First-principles data

1. Hf2ZrS3Se3 (P3m1), neutral antisite Zr on the Hf sublattice (Zr_Hf) (site 1 of 2), supercell of 36 atoms: PBE0@PBE theoretical maximum bandgap in the neighbourhood of the Fermi energy 2.148 eV, theoretical E_gap (HOMO-LUMO) 2.148 eV
2. α-cristobalite silica (P41212): LAK ΔHf -3.1 eV/atom; vs observed: formation enthalpy -906 kJ/mol (α-cristobalite, 298 K)
3. Cu3Sn (P63/mmc), Bi dopant on a Sn site (Bi_Sn), 1 of 6 replaced: r²SCAN lattice constant a 5.579 angstrom, c-axis lattice parameter 4.259 angstrom, average distance from the dopant site to its 12 nearest neighbors 2.841 angstrom, change in average atomic volume 2.227 %
4. In3P2As (Imm2), (010) surface, 19.2 Å film: MS2 VBM depth below vacuum 5.2 eV